{"compound": "AlN", "system": "Zn atom occupying an Al lattice site neighboring a Zn atom occupying an Al lattice site (Zn_Al–Zn_Al), charge 0, spin 1, about Cs symmetry, nucleus: Al with 4 N at 1.87 to 1.90 Å, 1.87 Å from the atom with the most spin, mean of 2 alike", "method": "DD-PBE0 on HSE06 geometries", "remark": "sensitive to the k-mesh", "quadrupole coupling eQVzz/h of ²⁷Al [MHz]": 4.33, "net spin on the atom (in its Voronoi cell) [electrons]": -0.002}
{"compound": "corundum (Al2O3)", "system": "La atom occupying an Al lattice site neighboring a C atom occupying an O lattice site (La_Al–C_O), charge -1, spin 1/2, about C1 symmetry, nucleus: Al with 5 O at 1.89 to 2.04 Å and 1 C at 1.96 Å, 1.96 Å from the atom with the most spin", "method": "r2SCAN on HSE06 geometries", "quadrupole coupling eQVzz/h of ²⁷Al [MHz]": -13.6, "net spin on the atom (in its Voronoi cell) [electrons]": 0.003}